C solute at an interstitial site of the Σ27 (1 -4 1)/(-11 -4 5) asymmetric boundary in fcc Rh, 35.4°, rank 41 among 129 sites, lowest MLIP energy first, solute density 1.09 nm⁻² by r2SCAN → d_min(C-Rh) 1.95 Å, Bader charge of the C solute -0.55 e, C solute Voronoi volume 9.3 Å3
CrB-type YSi by RPBE (remark: not checked against measurements) → ρ₀λ product along a (constant mean free path approximation) 57.0 ×10⁻¹⁶ Ω m², product of bulk resistivity and electron mean free path for current along b, with constant mean free path 33.3 ×10⁻¹⁶ Ω m², (ρ₀λ)_c, constant mean free path 8.26 ×10⁻¹⁶ Ω m², product of bulk resistivity and electron mean free path, averaged over current directions, with constant mean free path 17.8 ×10⁻¹⁶ Ω m²
decomposition of adsorbed Mo(CH2CHCH2)4 to adsorbed Mo(CH2CHCH2)3 and adsorbed CH2CHCH2 on the Mo(110) surface by r²SCAN+rVV10//rev-vdW-DF2 (remark: the same calculation in rev-vdW-DF2 missed its lab check) → Ea from the adsorbed reactant 0.64 eV, transition-state energy relative to the gas-phase reactant -2.31 eV
Hf adatom on free-standing DV-graphene with 4 rim C atoms exchanged for O by r²SCAN+rVV10 (remark: this method missed its lab check) → energy at the top of the pass-through barrier, relative to the atom far from the sheet -4.55 eV, saddle-point energy for Hf permeation through the sheet, relative to bulk Hf 2.14 eV, ETS for penetration vs. adatom on the pristine sheet -2.91 eV
w-AlN:Gd with Gd at 16.7% of cation sites, (0001) film, biaxial strain ε = -2%, one Al40Gd8N48 quasirandom cell, no domain walls by r2SCAN (remark: the same calculation in r2SCAN+rVV10 missed its lab check) → d33,eff of a clamped film along the film normal 3.40 pm/V
Si, aluminum–aluminum defect pair (Al_Si–Al_Si), charge -1, spin 1/2, about D3d symmetry, nucleus: Si with 3 Si at 2.34 to 2.35 Å and 1 Al at 2.40 Å, 2.4 Å from the atom with the most spin, mean of 6 alike by PBEsol on HSE06 geometries → spin-up minus spin-down electron count in the atom's Voronoi cell 0.028 electrons
AlSb, antimony-site hydrogen, relaxed off-site H, interstitial–vacancy-like configuration, defect charge -2 by r2SCAN → off-center displacement of H 1.25 Å
amorphous SiO2 with 4.1 OH per nm², reaction [CHO2]* + MoCl5 → Cl* + [CHO2]MoCl4 at a full inhibitor layer of HCOOH (bound by HCOOH + OH* → CHO2* + H2O; 4.1 per nm²), less one molecule per cell,, 1.45 nm² cell by rev-vdW-DF2//r²SCAN+rVV10 (remark: not checked against measurements; one patch of a glass that a learned potential made; the separated products may be too high; the slab has a lower form) → reaction energy between isolated reactants and isolated products 0.22 eV
V/N co-substituted anatase TiO2 with 2 V on the Ti sublattice and 2 N on the O sublattice per 8 f.u., relaxed to zero stress, lowest-energy configuration sampled, SG P21, axes as in ideal anatase, a ≤ b by PBEsol (remark: not checked against measurements; includes local shifts around the defects) → average polar shift of Ti in the a direction 0.022 Å, average polar displacement of Ti along b 0.022 Å, average Ti polar off-centering along c 0.000 Å
CH3N(CH)NH2 adsorbed on Ru(0001) by optB88-vdW//rev-vdW-DF2 (remark: the same calculation in rev-vdW-DF2 missed its lab check) → energy of formation from CH4(g), NH3(g) and H2(g) 2.20 eV
fully strained (unrelaxed in-plane) epitaxial Co layer on Ag(110) by rev-vdW-DF2 (remark: the same calculation in r2SCAN+rVV10 missed its lab check on wetting; two layers have merged into one denser, buckled layer) → formation energy per atom of monolayer 2 relative to the unstrained bulk metal 0.54 eV, formation energy per atom of monolayer 3 relative to the unstrained bulk metal -0.08 eV
gas-phase reaction Si(OCH3)3(CH2CH2CH3) + SiF(OH)(OSiH3)2 → Si(OCH3)2(CH2CH2CH3)(OSiF(OSiH3)2) + CH3OH, second reactant: a molecular model of a silanol beside a fluoride; surface modeled: silica by ωB97X-D3(BJ) → ΔSr(T = 298 K, P = 1 bar) -56.9 J/(mol K), ZPE contribution to the enthalpy of reaction 3.6 kJ mol⁻¹
clean GaSb(110), reaction Te (adatom) + Sb (top layer) → Te (top layer) + Sb (adatom) (an adatom's exchange into the top layer), 1.58 nm² cell by rev-vdW-DF2//r²SCAN+rVV10 (remark: not checked against measurements) → energy change of the reaction 0.08 eV
4H-SiC, carbon–arsenic defect pair (C_i–As_Si), 4H polytype, charge -1, on the Si site with 4 C at 1.89 to 1.90 Å, atom: As with 4 C at 1.74 to 1.94 Å, part of the defect by r2SCAN → As Bader charge q (ground state) 1.28 e
fourth transition state in the aqueous cleavage of the Ti-N bond of Ti(OH)3-NH2 (a cluster model of the oxidised surface of a nitride of Ti) by H2O2 (keeping its O-O bond), 3 further explicit waters, etchant at 1 mol/L, a path on which the metal first binds the new group; at this point: Ti-N breaks by B3LYP-D4/C-PCM → Ti–N distance to the leaving group 3.065 Å, unsigned wavenumber of the imaginary mode 180 cm⁻¹
gas-phase ion-pair formation e⁻ + SnH3(SiMe3) → SnH3⁻ + SiMe3⁺ + e⁻ by PBE0-D3(BJ)//ωB97X-D3(BJ) (remark: not checked against measurements) → thermochemical reaction threshold ΔE(0 K) 7.29 eV